crystal; symmetry; case; functional; remark; result
cubic C; No. 227; substitutional Fe impurity, spin-polarized, total moment 0 μB at charge state 0 and 1 μB at charge state -1; HISS; such barriers missed their lab check, and real ones can be far lower; ΔEb for e⁻ capture (Marcus), initial charge state 0 1.96 eV
amorphous Al2O3; -; one Kr atom, at one cell's bottleneck, in a ring of 6 Al and 6 O atoms, centred 1.17 Å from the nearest atom of the undisturbed glass, closest contact Kr to Al 2.39 Å; r2SCAN+rVV10; "not checked against measurements; a learned potential made the glass; bonds of the glass change; a lower path may be missing"; "energy barrier for permeation from the gas phase to the highest saddle point on the most favourable path through the glass 7.30 eV; Ea for diffusion (highest transition state on the easiest route through the glass vs. the most stable site) 6.10 eV; zero-point energy (ZPE) correction to the energy barrier for permeation 0.03 eV"
Ru/Mo(100) (single adatom); -; -; PBEsol; a lower site may have been missed; "adatom–Mo bond length (shortest) at the most stable site 2.53 Å; adatom z coordinate at its ground-state site, with the clean surface's topmost atom at z = 0 1.31 Å; Bader charge in the most favourable adsorption site -0.73 e; adatom local spin magnetic moment, magnitude, by Hirshfeld analysis at the energetically most favorable site 0.00 Bohr magnetons"
β-Ga2O3 (C2/m) with Ge on 8.33% of the Ga sites (3.2×10²¹ cm⁻³); -; periodic array of neutral dopants, site beside 4 O, at the undoped r2SCAN lattice, site symmetry m, no spin-orbit coupling; LAK on r2SCAN geometries; "the same calculation in HSE06 missed its lab check; another form is close in energy, and other methods may prefer it"; "rigid-band optical effective mass of the undoped host along the a axis at the same electron density 0.614 m₀; electron optical effective mass along b from the rigid bands of the pristine host at equal carrier density 0.578 m₀; c*-axis optical effective mass of the pure host with the Fermi level rigidly shifted to give the same electron density 0.570 m₀"
initially bare AlN(10-10), after adsorbing 19.4 H per nm²; -; 0.93 nm² cell; r2SCAN+rVV10; a rebuilt layer, which a real surface needn't reach; "average Bader charge before modification on lifted surface Al bonded to 3 added H 2.43 e; mean Bader charge on the modified surface, lifted Al bonded to 3 added H 2.37 e; avg. Al–N backbond length, pre-modification (only bonds left intact, raised surface Al with 3 added H attached) 1.760 Å; mean d(Al–N) of intact back bonds after modification (lifted surface Al bearing 3 added H) 1.874 Å"
amorphous InGaZnO4 of low density (5.53 g/cm³); -; "O atom (bonded to 1 Ga and 2 Zn; to 1 Ga and 3 Zn without the defect; 2.57 Å from the defect) at an O vacancy (charge +2; the missing O was bonded to 2 In and 1 Ga; nearest metals In at 2.5 Å, Ga at 3.0 Å, In at 3.0 Å, Zn at 3.1 Å and In at 3.3 Å)"; r2SCAN; "not checked against measurements; a learned potential made the glass; without the cell's charged background, about 0.2 eV higher per unit of positive charge; with the core hole its sign may differ"; "ΔEB(O 1s, initial state) with respect to the pristine-film O average -0.39 eV; initial-state oxygen 1s core-electron binding energy minus that of the same atom without the defect -0.54 eV"
W(110) (clean surface); -; "(cyclopentadienyl)tris(dimethylamido)hafnium adsorbed on a full inhibitor layer of trimethylamine (bound by NMe3 → C3H8N* + ½ H2; 3.4 per nm²), less one molecule per cell,, A = 1.48 nm² per cell"; transition-state theory on optB88-vdW//r2SCAN+rVV10; "not checked against measurements; with estimated vibrations"; "Arrhenius parameter Ea of molecular desorption at 250 °C 1.11 eV; log10(k_des/s⁻¹) for molecular desorption at 150 °C 5.9; log10(k_des/s⁻¹) for molecular desorption at 250 °C 8.4; log10(k_des/s⁻¹) for molecular desorption at 350 °C 10.1"
the aqueous cleavage of the Si-O bond of Si(OSiH3)2(NH2)-OSiH3 (a cluster model of silicon oxynitride) by H3PO4; -; 3 further explicit waters, etchant at 1 mol/L, associative path; ωB97M-V/SMD//B3LYP-D4; this method missed its lab check; "reactant-complex free energy at 25 °C, referenced to the free reactants 13.1 kJ/mol; free energy of TS1 (Si–O formation with H transfer) relative to the isolated reactants at 25 °C 40.8 kJ/mol; G_rel of the 1st intermediate (adduct, T = 25 °C, referenced to separated reactants) -21.3 kJ/mol; ΔG‡(TS2) with respect to the separated reactants for Si–O bond formation at 25 °C 26.9 kJ/mol; relative Gibbs energy of the adduct INT2 (25 °C, separated reactants as zero) 3.6 kJ/mol; relative free energy of TS3 (3 H transfers, 25 °C, isolated reactants = 0) 25.7 kJ/mol"
isolated neutral P–Cs atom pair; -; lowest electronic state found, relative to the separated-atom limit; scalar-relativistic r2SCAN; not checked against measurements; "interaction energy at a separation of 2 Å 2.347 eV; interaction energy at a separation of 2.2 Å 0.736 eV; interaction energy at a separation of 2.4 Å -0.085 eV; interaction energy at a separation of 2.6 Å -0.865 eV"
zinc-blende SiGe; -; C at an interstitial site, ordered-alloy cell, N↑ − N↓ equivalent to 1 μB with defect charge +1 and 0 μB with defect charge 0; HISS; such values missed their lab check; "vertical emission energy for radiative electron capture at charge state +1 0.76 eV; vertical optical ionization energy, electron to the conduction band, initial charge state 0 1.04 eV; vertical optical emission energy, defect to valence band, charge 0 before capture 0.31 eV; optical ionization energy (vertical) for hole detrapping from charge +1 0.59 eV"
amorphous indium gallium zinc oxide with an atomic ratio of In:Ga:Zn = 3:1:2; -; "O atom (bonded to 2 In and 1 Zn; 3.42 Å from the defect) at an O vacancy (charge 0; the missing O was bonded to 1 In, 2 Ga and 1 Zn; nearest metals In at 1.7 Å, Ga at 2.0 Å, Zn at 2.1 Å, Ga at 2.2 Å and In at 3.7 Å)"; r2SCAN; "such values missed their lab check; a learned potential made the glass; it may ionize in a larger cell"; "¹⁷O C_Q 5.11 MHz; EFG asymmetry parameter η 0.31"
amorphous indium gallium zinc oxide with an atomic ratio of In:Ga:Zn = 1:3:2; -; "O atom (bonded to 2 Ga and 2 Zn; to 1 In and 2 Zn without the defect; 2.82 Å from the defect) at interstitial H (charge -1; as H on metal; nearest metals In at 1.8 Å, Zn at 2.2 Å, Zn at 2.9 Å, Zn at 2.9 Å and Ga at 3.1 Å)"; r2SCAN; "not checked against measurements; a learned potential made the glass; usually not the lowest form at this charge; includes a lasting rearrangement of the glass; without the cell's charged background, about 0.2 eV higher per unit of positive charge; with the core hole its sign may differ"; "ΔEB(O 1s, initial state) with respect to the pristine-film O average -0.41 eV; initial-state oxygen 1s core-electron binding energy minus that of the same atom without the defect 0.21 eV"
the gas-phase dissociative electron attachment e⁻ + V(O)Me3 → VMe3 + O⁻; -; -; B2GP-PLYP-D3(BJ)//ωB97X-D3(BJ); not checked against measurements; thermochemical threshold at 0 K 5.95 eV
elementary step *Al(N(CH3)3) → *Al + *N(CH3)3 on the Al termination of Al3Ta(110); -; -; r2SCAN+rVV10//rev-vdW-DF2; the same calculation in rev-vdW-DF2 missed its lab check; activation energy from the adsorbed reactant 0.31 eV
polar orthorhombic (space group No. 29) ZrO2 co-substituted with La (6.25% of cation sites) and Ce (3.12% of cation sites) plus compensating O-site vacancies (1.56% of O sites); -; fully relaxed, one Zr29La2CeO63 special quasirandom structure (SQS), single-domain, x_1 along the long axis and x_3 along P, with P referenced to fluorite; HSE06; not checked against measurements; "elastic tensor component C11 307 GPa; elastic tensor component C22 369 GPa; elastic tensor component C33 373 GPa; elastic tensor component C23 127 GPa; elastic tensor component C13 97 GPa; elastic tensor component C12 120 GPa"
amorphous SiO2 (4.1 OH/nm²); -; "etch step (*O)2SiF2 + H2O(g) → (*O)SiF2(OH) + *OH (H2O breaking the Si-O back bond; once the site has reacted with 1 HF), four-coordinate silicon site, initial bond distances 1.57 and 1.57 Å to fluorine, 1.61 and 1.61 Å to oxygen, 1.45 nm² cell"; rev-vdW-DF2//r2SCAN+rVV10; "r2SCAN+rVV10 missed its lab check on barriers; a higher saddle may lie on the way; one patch of a glass that a learned potential made; one site of one small amorphous model; the surface is metastable, as it has a lower form"; "forward activation barrier starting from the adsorbed reactant 1.55 eV; energy of the TS referenced to the separated reactants 0.80 eV; activation barrier in the reverse direction 1.16 eV"